Within PBE, CaRhAs (P2<sub>1</sub>3) is found to have a magnetic moment per atom of 0.0 μB/atom.
Within r2SCAN+rVV10, NaLi3I4 (P21) is found to have a magnetic moment per atom of 0.0 μB/atom.
LiMg3GaO5 (Cm) was studied in HSE06, where its magnetic moment per atom equals 0.0 μB/atom.
Within r2SCAN+U, CoInO<sub>3</sub> (R3c) is found to have a magnetic moment per atom of 0.0 μB/atom.